{"compound": "(100) monoclinic Fe₂Ni₃ surface", "space_group": "C2/m, No. 12", "system": "slab thickness = 10.8 Å", "method": "DFT-PBE", "mean nearest-neighbor separation [Å]": 2.454, "film thickness (nucleus to nucleus) [Å]": 9.861, "shortest interatomic distance d_min [Å]": 2.403}
{"compound": "(010) orthorhombic Sc₃CoC₄ surface", "space_group": "Immm, No. 71", "system": "slab thickness = 4.3 Å", "method": "DFT-PBEsol", "mean nearest-neighbor separation [Å]": 1.769, "film thickness (nucleus to nucleus) [Å]": 3.333, "shortest interatomic distance d_min [Å]": 1.347}
{"compound": "(100) tetragonal RuIr₂Si₆ surface", "space_group": "I4/mmm, No. 139", "system": "slab thickness = 3.9 Å", "method": "DFT-PBEsol", "mean nearest-neighbor separation [Å]": 2.371, "film thickness (nucleus to nucleus) [Å]": 4.288, "shortest interatomic distance d_min [Å]": 2.349}
{"compound": "TiGe2O6", "space_group": "C2", "system": "(001) surface, 11.7 Å film", "method": "DFT-PBE", "mean nearest-neighbor separation [Å]": 1.766, "film thickness (nucleus to nucleus) [Å]": 8.909, "shortest interatomic distance d_min [Å]": 1.753}
{"compound": "(110) TiN surface", "system": "slab thickness = 13.5 Å", "method": "DFT-PBE", "mean nearest-neighbor separation [Å]": 2.070, "film thickness (nucleus to nucleus) [Å]": 11.95, "shortest interatomic distance d_min [Å]": 1.986}
{"compound": "Ga4AlAs5", "space_group": "I-4", "system": "(100) surface, 4.5 Å film", "method": "DFT-PBE", "mean nearest-neighbor separation [Å]": 2.435, "film thickness (nucleus to nucleus) [Å]": 3.929, "shortest interatomic distance d_min [Å]": 2.357}
{"compound": "trigonal Pt₄O₄SeS₃", "space_group": "P3m1, No. 156", "system": "two-dimensional structure, 2 monolayers", "method": "rVV10", "mean nearest-neighbor separation [Å]": 2.254, "thickness d from the bottommost to the topmost atom [Å]": 6.979, "average layer-to-layer distance [Å]": 4.529}
{"compound": "L10 FePt", "space_group": "P4/mmm", "system": "(110) surface, 5.7 Å film", "method": "DFT-PBEsol", "mean nearest-neighbor separation [Å]": 2.625, "film thickness (nucleus to nucleus) [Å]": 3.739, "shortest interatomic distance d_min [Å]": 2.613}
{"compound": "(110) cubic MgIr₂Si surface", "space_group": "Fm3̄m, No. 225", "system": "slab thickness = 8.4 Å", "method": "DFT-r2SCAN", "mean nearest-neighbor separation [Å]": 2.527, "film thickness (nucleus to nucleus) [Å]": 7.434, "shortest interatomic distance d_min [Å]": 2.469}
{"compound": "SnGeO4", "space_group": "P21/c", "system": "(010) surface, 4.6 Å film", "method": "DFT-PBEsol", "mean nearest-neighbor separation [Å]": 1.881, "film thickness (nucleus to nucleus) [Å]": 4.319, "shortest interatomic distance d_min [Å]": 1.828}
{"compound": "(100) tetragonal SnO₂ surface", "space_group": "I4/m, No. 87", "system": "slab thickness = 10.8 Å", "method": "DFT-PBE", "mean nearest-neighbor separation [Å]": 2.062, "film thickness (nucleus to nucleus) [Å]": 10.48, "shortest interatomic distance d_min [Å]": 2.019}
{"compound": "(100) tetragonal LaPdGa₃ surface", "space_group": "I4̄m2, No. 119", "system": "slab thickness = 8.5 Å", "method": "DFT (LDA)", "mean nearest-neighbor separation [Å]": 2.592}